Simulation summary

* fragmentation of surface-bound SiH$_{3}$CH$_{3}$ into CH$_{3}$ and SiH$_{3}$ adsorbates on Si-terminated NiSi$_{2}$(111) after preadsorption of 15.6 × 10¹⁴ Ni atoms/cm², 1.15 nm² of surface per periodic cell: rev-vdW-DF2 stretched C-Si bond length in the TS geometry (bond breaking) 2.32 Å, rigid-slab imaginary frequency at the first-order saddle point, given as a positive number 184 cm^-1, q$_{Bader}$(ads) at the TS 0.02 e, ZPE correction to the forward barrier -0.03 eV
* surface step SiH$_{3}$CH$_{3}$* → CH$_{3}$* + SiH$_{3}$* on Si-terminated tetragonal MoSi$_{2}$(112) with a preadsorbed C$_{6}$H$_{6}$ coverage of 1.8 nm⁻², 1.65 nm² of surface per periodic cell: rev-vdW-DF2 stretched C-Si bond length in the TS geometry (bond breaking) 2.22 Å, rigid-slab imaginary frequency at the first-order saddle point, given as a positive number 255 cm^-1, q$_{Bader}$(ads) at the TS -0.25 e, ZPE correction to the forward barrier -0.02 eV
* surface reaction cyclo[C(CH$_{2}$CH$_{3}$)(SiI$_{3}$)CHCHCHCH](ads) → EtCp(ads) + SiI$_{3}$(ads) on CoSi$_{2}$(110) with mixed Co/Si termination: rev-vdW-DF2 stretched C-Si bond length in the TS geometry (bond breaking) 2.35 Å, rigid-slab imaginary frequency at the first-order saddle point, given as a positive number 99 cm^-1, q$_{Bader}$(ads) at the TS -0.67 e, ZPE correction to the forward barrier -0.10 eV